First-principles data

Compound & Space group & Functional & Remark & Mixing energy relative to CsHg2TlTe4 and CsHg2TlSe4 in the I222 structure [meV/atom] \\
\hline
CsHg2TlTe3Se & P1 & CAM-B3LYP & doubtful: it includes the strain energy of another functional's geometry & 4.192 \\